compound	space group	system	theory	closest Cl-C contact [Å]	closest Cl-Ta contact [Å]	distance from Cl to the nearest ideal C lattice site [Å]	Cl hop length [Å]
TaC	Fm-3m	Cl migration by the interstitial mechanism, at rest Cl takes a site of C and pushes that atom out, at the highest saddle for diffusion in three dimensions, Cl next to 4 C and 3 Ta	r²SCAN	1.89	2.23	1.48	1.32